{"compound": "InGaZnO₄ in the amorphous state", "system": "O atom (bonded to 2 In and 2 Zn; 3.89 Å from the defect) at interstitial H (charge +1; as a hydroxyl; nearest metals Zn at 2.2 Å, In at 2.5 Å, In at 2.6 Å, Ga at 2.6 Å and In at 2.7 Å)", "method": "HSE06 on r2SCAN geometries", "remark": "such values missed their lab check; a learned potential made the glass", "quadrupole coupling C_Q of ¹⁷O [MHz]": -1.80}
{"compound": "amorphous In-Ga-O with In:Ga = 1:5", "system": "O atom (neighbours Ga at 1.87 Å (which has 5 O), Ga at 1.88 Å (4 O), Ga at 1.96 Å (4 O); 2.87 Å from the defect) at an O vacancy (charge +2; the missing O was bonded to 2 In and 2 Ga; nearest metals Ga at 2.0 Å, In at 2.4 Å, In at 3.0 Å, Ga at 3.1 Å and In at 3.3 Å)", "method": "HSE06 on r2SCAN geometries", "remark": "such values missed their lab check; a learned potential made the glass; includes a lasting rearrangement of the glass", "quadrupole coupling C_Q of ¹⁷O [MHz]": 6.00, "field-gradient asymmetry η": 0.64}
{"compound": "amorphous 2:2:1 indium-gallium-zinc oxide", "system": "O atom (bonded to 3 In and 1 Ga at 2.02 to 2.46 Å), quenched sample no. 5, free of defects", "method": "r2SCAN with semicore states", "remark": "such values missed their lab check; a learned potential made the glass", "quadrupole coupling C_Q of ¹⁷O [MHz]": 2.93}
{"compound": "amorphous Ga2O3", "system": "O atom (bonded to 3 Ga at 1.82 to 1.95 Å), defect-free, quenched sample 3", "method": "r²SCAN", "remark": "such values missed their lab check; a learned potential made the glass", "quadrupole coupling C_Q of ¹⁷O [MHz]": 3.37, "field-gradient asymmetry η": 0.89}